Computed values

[transition-state theory on rev-vdW-DF2//r2SCAN+rVV10] clean W(110) surface, reaction Mo(CO)6 → Mo(CO)5* + CO* at a full inhibitor layer of ethanol (bound by EtOH → C2H5O* + ½ H2; 6.7 per nm²), less one molecule per cell,, A = 1.48 nm², P = 10 Pa (remark: not checked against measurements; from a constrained structure, not a true saddle; other bonds change too; the inhibitors move aside, over an unknown barrier; the reference layer relaxed to a lower form; the top may be a constrained point on the way into the layer; with estimated vibrations): base-10 logarithm of the reverse rate coefficient in s⁻¹ at 250 °C = -18.1
[transition-state theory on optB88-vdW//r2SCAN+rVV10] bare Mo(110), reaction Mo(C6H6)2 → C12H11Mo* + H* (by C-H scission), 1.12 nm² cell, gas at 10 Pa (remark: r2SCAN+rVV10 missed its lab check on sticking probabilities; crowded by its periodic images): base-10 logarithm of the reverse rate coefficient in s⁻¹ at 250 °C = 3.5